Crystal & Symmetry & Case & Method & Remark & Surface energy per unit area [J m-2] \\
\hline
WCr2 & I4/mmm & (001) surface, 13.2 Å film & DFT-PBEsol & - & 3.78 \\
YNiP2 & I-4m2 & (100) surface, 7.5 Å film & DFT-PBEsol & - & 1.79 \\
tetragonal Pt$_{2}$Sn & I4/mmm & (100) slab, 5.9 Å thick layer & HSEsol & doubtful: it includes the strain energy of another functional's geometry & 1.58 \\
CaBi2O4 & Fdd2 & (010) surface, 8.9 Å film & HSE12s & doubtful: it includes the strain energy of another functional's geometry & 0.31 \\
orthorhombic PtSi & Pnma & (110) slab, 9.1 Å thick layer & GAM & doubtful: it includes the strain energy of another functional's geometry & 1.29 \\
hexagonal Fe$_{3}$VZr$_{2}$ & P6$_{3}$/mmc & (10$\bar{1}$0) slab, 4.3 Å thick layer & DFT-r2SCAN & doubtful & 2.21 \\
tetragonal NNb$_{2}$Zr & P4/nmm & (100) slab, 9.8 Å thick layer & DFT (LDA) & doubtful: it includes the strain energy of another functional's geometry & 2.66 \\
rhombohedral CHf$_{2}$In & R3m & (11$\bar{2}$0) slab, 6.6 Å thick layer & r2SCAN+SOC & doubtful: it includes the strain energy of another functional's geometry & 2.22 \\
trigonal Cd$_{2}$RaSb$_{2}$ & P$\bar{3}$m1 & (10$\bar{1}$1) slab, 11.1 Å thick layer & DFT-PBEsol & - & 0.31 \\
orthorhombic AsIrZr & Imm2 & (100) slab, 6.2 Å thick layer & DFT-r2SCAN & - & 1.71 \\
orthorhombic AlGa$_{2}$Sr & Pnma & (001) slab, 11.4 Å thick layer & DFT-PBEsol & - & 0.89 \\
BaIrNiZn & R3m & (11-20) surface, 8.5 Å film & BEEF-vdW & doubtful: it includes the strain energy of another functional's geometry & 1.03 \\
TaW2MoP4 & P-6m2 & (11-20) surface, 8.1 Å film & DFT-PBEsol & - & 2.74 \\
monoclinic AsIrTe & P2$_{1}$/c & (001) slab, 12.4 Å thick layer & DFT-r2SCAN & - & 0.97 \\
cubic MnRh$_{2}$Sc & Fm$\bar{3}$m & (110) slab, 4.4 Å thick layer & DFT-PBEsol & - & 1.84 \\
sellaite (F$_{2}$Mg) & - & (001) slab, 13.8 Å thick layer & DFT-HSE06 & - & 1.01 \\